First-principles data

BEEF-vdW predicts that Ca2MgNi2 in Immm, no. 71 (remark: without LO-TO splitting) has an ω_max(Γ) of 244 cm^-1. r2SCAN gives MgInGa4S8 in F-43m (-2% uniaxial strain along [111]) (remark: without LO-TO splitting) an ω_max(Γ) of 386 cm^-1. PET-OMAD-S (machine-learned potential) gives BaPt2Zn2 in I4/mmm, no. 139 (remark: without LO-TO splitting) an ω_max(Γ) of 178 cm^-1. r2SCAN gives NbVO5 in Ama2 (+1.2% biaxial strain in the (001) plane) (remark: without LO-TO splitting) an ω_max(Γ) of 1050 cm^-1. HSE06 gives MgSm2Y in P4mm, no. 99 (remark: without LO-TO splitting) an ω_max(Γ) of 199 cm^-1. PET-OMat-S (machine-learned potential) predicts that CrCuTe4 in P2/m (on the lattice of CrAuTe4) (remark: without LO-TO splitting) has an ω_max(Γ) of 211 cm^-1. PBEsol predicts that MgSbSe2I in C2/m, no. 12 (uniaxial [100] strain of +1.6%, laterally clamped) (remark: without LO-TO splitting) has an ω_max(Γ) of 273 cm^-1. MACE-MPA-0 (machine-learned potential) predicts that MgZr2Rh in P4mm, no. 99 (at 1.5 GPa) (remark: without LO-TO splitting) has an ω_max(Γ) of 244 cm^-1.